DFT results

At the RPBE//rev-vdW-DF2 level, the ring-opening step cyclo[BBB]* → BBB* on the Ru(10-15) surface shows an activation energy from the adsorbed reactant of 0.25 eV.
At the optB88-vdW//rev-vdW-DF2 level, Mo(CH3C(CH2)(CH3)N)((CH3)3CN) dissociation to Mo((CH3)3CN) + CH3C(CH2)(CH3)N (all species adsorbed on Mo(110)) (remark: the same calculation in rev-vdW-DF2 missed its lab check; a ligand is bound by another atom than usual; the saddle has no imaginary mode on a rigid slab; the barrier may be too low, as DFT didn't follow the whole path) shows an activation energy from the adsorbed reactant of 0.89 eV.